R-3m LiRhO₂ (0001)/R-3c Al₂O₃ (01-12) interface by r2SCAN+rVV10 => work of interfacial separation 1.10 J/m², shortest film–substrate distance 1.81 Å, interface dipole -2.48 eV
Fd-3m LiGa(100) on Fm-3m Au(100), fit 3 by r2SCAN+rVV10 => work of interfacial separation 2.27 J/m², shortest film–substrate distance 2.47 Å, work function of the film minus that of the substrate -1.36 eV
I-42m Ag₂ZnSnS₄ (001)/I4₁/a CaMoO₄ (001) interface by r2SCAN+rVV10 => work of interfacial separation 0.508 J/m², shortest film–substrate distance 2.52 Å, interface dipole 0.472 eV
F-43m NbRuSb (110)/I4₁/amd LuPO₄ (100) interface by r2SCAN+rVV10 => work of interfacial separation 1.37 J/m², shortest film–substrate distance 2.14 Å, interface dipole 0.343 eV
P6₃/mmc Nb₄AlC₃ (0001)/P2₁/c Pt₅Se₄ (001) interface by r2SCAN+rVV10 => work of interfacial separation 3.04 J/m², shortest film–substrate distance 2.58 Å, work function of the film minus that of the substrate -0.777 eV
P6₃/mmc Ti₂AlC (0001)/Fd-3m ZrMo₂ (111) interface, lattice match 3 by r2SCAN+rVV10 => work of interfacial separation 4.90 J/m², shortest film–substrate distance 2.61 Å, work function of the film minus that of the substrate 0.0699 eV
I4/mmm Ba₃In₂O₆ (001)/P6₃/mmc LaSeF (10-14) interface, lattice match 2 by r2SCAN+rVV10 => work of interfacial separation 0.992 J/m², shortest film–substrate distance 2.29 Å, interface dipole -1.61 eV
Fm-3m Au (111)/P6₃/mmc CuAlO₂ (11-20) interface, lattice match 2 by r2SCAN+rVV10 (remark: this method failed a lab check: work of separation) => work of interfacial separation 1.11 J/m²
P-3m1 MgI₂ (0001)/C2/m Ga₂O₃ (100) interface by r2SCAN+rVV10 => work of interfacial separation 0.255 J/m², shortest film–substrate distance 3.47 Å, interface dipole -0.259 eV
C2/c BiO₂ (100)/Pmc2₁ AlInN₂ (010) [wurtzite (10-10)] interface, lattice match 2 by r2SCAN+rVV10 => work of interfacial separation 1.13 J/m², shortest film–substrate distance 2.10 Å, interface dipole -1.41 eV
Pnma CaTiO3(010) on Cmc21 Bi2GeO5(100) by r2SCAN+rVV10 => work of interfacial separation 1.81 J/m², shortest film–substrate distance 1.98 Å, interface dipole -0.227 eV
P2₁/m HfSe₃ (10-1)/F-43m CdS (110) interface by r2SCAN+rVV10 => work of interfacial separation 0.373 J/m², shortest film–substrate distance 2.75 Å, interface dipole -0.0349 eV
F-43m AlP (111)A/P-3m1 La₂O₃ (0001) interface by r2SCAN+rVV10 => work of interfacial separation 1.98 J/m², shortest film–substrate distance 1.83 Å, interface dipole 1.72 eV
P6₃/mmc AuSn (0001)/R-3m PtCoO₂ (0001) interface by r2SCAN+rVV10 => work of interfacial separation 3.80 J/m², shortest film–substrate distance 2.54 Å, work function of the film minus that of the substrate -0.910 eV
P6₃mc ZnO (10-10)/Pna2₁ CdP₂ (010) interface, lattice match 4 by r2SCAN+rVV10 => work of interfacial separation 0.847 J/m², shortest film–substrate distance 2.25 Å, interface dipole 0.0399 eV
Pm-3n Nb3Ge(110) on Im-3m K(110) by r2SCAN+rVV10 => work of interfacial separation 1.07 J/m², shortest film–substrate distance 3.32 Å, work function of the film minus that of the substrate 2.43 eV